Crystal  Symmetry  Case  Method  Remark  Result
perovskite BaZrO$_3$ with Ba partly replaced by 1 La and 1 K in 8 formula units  -  lowest arrangement found, stress-free, space group P-4m2  DD-PBE0 on r²SCAN+rVV10 geometries  not checked against measurements  calculated band gap E$_g$ 5.22 eV
zinc blende GaN co-doped with 8.33% Be and 8.33% Sn on the cation sites  -  stress-free, one quasi-random Ga40Be4Sn4N48 cell  HSE06 on r²SCAN+rVV10 geometries  this method missed its lab check  calculated band gap E$_g$ (counting any defect levels) 2.68 eV
polar Pca2₁ phase of ZrO$_2$ with 3.12 cat.% Mg and 6.25 cat.% Nb  -  stress-free, one quasi-random Zr29Nb2MgO64 cell, uniform polarization reversal with oxygen crossing the cation planes, through Pbcm  HSE06 on r²SCAN+rVV10 geometries  -  calculated band gap E$_g$ (at the transition state) 4.72 eV
wz-GaN:Mg,Hf with 8.33% Mg and 8.33% Hf as percentages of all cation sites  -  (0001) film at +2% biaxial strain, one quasi-random Ga40Mg4Hf4N48 cell, lowest unconstrained path found for polarization reversal in 48 formula units  HSE06 on r²SCAN+rVV10 geometries  -  calculated band gap E$_g$ (at the transition state) 2.72 eV
Ruddlesden–Popper (RP) compound Sr$_4$Hf$_3$O$_{10}$  -  (001) film at +2% biaxial strain, space group P21/c  HSE06 on r²SCAN+rVV10 geometries  not checked against measurements; the Ruddlesden-Popper cell can't hold tilts that may lower it  calculated band gap E$_g$ 5.55 eV
Ca-Ta co-doped m-Hf$_{0.5}$Zr$_{0.5}$O$_2$ (P21/c), 3.12 cat% Ca and 6.25 cat% Ta  -  stress-free, one quasi-random Zr15Hf14Ta2CaO64 cell  HSE06 on r²SCAN+rVV10 geometries  not checked against measurements  calculated band gap E$_g$ (counting any defect levels) 5.22 eV
heterobilayer of parallel GaSe-type AlS stacked on HfS$_2$ in the AbC BccB configuration  -  sites lettered from the bottom, anions in capitals, strained to a common lattice  r²SCAN+rVV10  not checked against measurements  calculated band gap E$_g$ 1.16 eV
polar orthorhombic (Pca21) ZrO2 with Ga on 9.38% of the cation sites and V on 9.38% of the cation sites  -  stress-free, one quasi-random Zr26Ga3V3O64 cell  HSE06 on r²SCAN+rVV10 geometries  not checked against measurements; the polar phase is strongly distorted  calculated band gap E$_g$ (counting any defect levels) 3.39 eV
monoclinic (P21/c) Hf0.25Zr0.75O2 with Ti on 6.25% of the cation sites  -  stress-free, one quasi-random Zr23Hf7Ti2O64 cell  HSE06 on r²SCAN+rVV10 geometries  not checked against measurements  calculated band gap E$_g$ (counting any defect levels) 4.64 eV
ZrSSe (S-Zr-Se upward) stacked on GaSe in the AbbA CbA configuration  -  sites lettered from the bottom, anions in capitals, strained to a common lattice  HSE06 on r²SCAN+rVV10 geometries  not checked against measurements  calculated band gap E$_g$ 1.26 eV
wurtzite GaN with Li on 12.5% of the cation sites and Zr on 25% of the cation sites  -  stress-free, one quasi-random Ga30Zr12Li6N48 cell  HSE06 on r²SCAN+rVV10 geometries  this method missed its lab check  calculated band gap E$_g$ (counting any defect levels) 2.72 eV
vacancy-compensated In-doped Pca2₁ HfO$_2$, In on 6.25% of cation sites and vacancies on 1.56% of O sites  -  clamped to the polar phase's (001) plane at -2% biaxial strain, in its own lowest orientation, one quasi-random Hf30In2O63 cell  HSE06 on r²SCAN+rVV10 geometries  not checked against measurements  calculated band gap E$_g$ (counting any defect levels) 5.08 eV
perovskite-type KNbO$_3$  -  (110) film at 0% biaxial strain, space group R3m  DD-PBE0 on r²SCAN+rVV10 geometries  not checked against measurements; one mode may be slightly unstable  calculated band gap E$_g$ 3.75 eV
antipolar orthorhombic (Pbca) Hf0.5Zr0.5O2 with La on 3.12% of the cation sites and H on 1.56% of the anion sites  -  stress-free, one quasi-random Zr16Hf15LaO63H cell  HSE06 on r²SCAN+rVV10 geometries  not checked against measurements  calculated band gap E$_g$ (counting any defect levels) 5.50 eV
Ca,Ta co-doped antipolar orthorhombic Pbca HfO$_2$ with 3.12% Ca and 6.25% Ta on the cation sites  -  stress-free, one quasi-random Hf29Ta2CaO64 cell  LDA  not checked against measurements  calculated band gap E$_g$ (counting any defect levels) 3.73 eV
vacancy-compensated Ca-doped Pca2₁ Hf$_{0.75}$Zr$_{0.25}$O$_2$, Ca on 3.12% of cation sites and vacancies on 1.56% of O sites  -  stress-free, one quasi-random Hf23Zr8CaO63 cell  HSE06  not checked against measurements  calculated band gap E$_g$ (counting any defect levels) 5.14 eV
vacancy-compensated Ba-doped Pca2₁ HfO$_2$, Ba on 6.25% of cation sites and vacancies on 3.12% of O sites  -  clamped to the polar phase's (001) plane at -2% biaxial strain, in its own lowest orientation, one quasi-random Hf30Ba2O62 cell  r²SCAN+rVV10  not checked against measurements  calculated band gap E$_g$ (counting any defect levels) 4.42 eV
wz-AlN:Zn,Ti with 8.33% Zn and 8.33% Ti as percentages of all cation sites  -  (0001) film at +3% biaxial strain, one quasi-random Al40Zn4Ti4N48 cell, lowest unconstrained path found for polarization reversal in 48 formula units  HSE06 on r²SCAN+rVV10 geometries  -  calculated band gap E$_g$ (at the transition state) 2.87 eV
polar orthorhombic (Pca21) HfO2 with N on 3.12% of the anion sites and compensating vacancies on 1.56% of the O sites  -  clamped to the polar phase's (001) plane at 0% biaxial strain, in its own lowest orientation, Hf32O61N2 cell  r2SCAN  not checked against measurements  calculated band gap E$_g$ (counting any defect levels) 3.88 eV
Sr5Zr4O13  Cmc21  -  r²SCAN+rVV10  this method missed its lab check  calculated band gap E$_g$ 4.29 eV
polar Pca2₁ phase of ZrO$_2$ with 3.12 cat.% V and N on 1.56% of anion sites  -  stress-free, one quasi-random Zr31VO63N cell, uniform polarization reversal with oxygen crossing the cation planes, through Pbcm  HSE06 on r²SCAN+rVV10 geometries  -  calculated band gap E$_g$ (at the transition state) 3.79 eV
wurtzite GaN with Li on 8.33% of the cation sites and Ta on 8.33% of the cation sites  -  stress-free, one quasi-random Ga40Li4Ta4N48 cell, uniform polarization reversal through the layered hexagonal structure  HSE06 on r²SCAN+rVV10 geometries  -  calculated band gap E$_g$ (at the transition state) 2.27 eV
anion-site P-doped (4.17%) layered hexagonal GaN, constrained flat  -  stress-free, Ga48P2N46 cell  r2SCAN  the same calculation in HSE06 missed its lab check  calculated band gap E$_g$ (counting any defect levels) 1.65 eV
monoclinic (P21/c) Hf0.5Zr0.5O2 with C on 3.12% of the anion sites and compensating vacancies on 3.12% of the O sites  -  stress-free, one quasi-random Hf16Zr16C2O60 cell  HSE06  not checked against measurements  calculated band gap E$_g$ (counting any defect levels) 3.69 eV